1. Si vacancy near the interface of SiO2 on Si(001) under 1.5% biaxial tension, site with 4 bonded Si neighbours, 2.1 Å into Si from interface 1: HISS (remark: one site in one model; a metastable level in HSE06; the defect moves or rebonds away from this site; includes a wider rearrangement of the stack; the same calculation in HSE06 missed its lab check) transition level above valence band of Si (+2/+1) 0.30 eV, transition level above valence band of Si (+1/0) 0.35 eV
2. an O vacancy near the interface of HfO2/SiO2 on Si(001), 2.6 Å into the amorphous SiO2 from interface 4, the lower (001) face of Si against SiO2, at a site bonded to 2 Si: r²SCAN (remark: one site in one model; one charge is only metastable; includes a wider rearrangement of the stack; not converged with the cell's size; the same calculation in HSE06 missed its lab check) transition level above valence band of Si (+1/0) -1.17 eV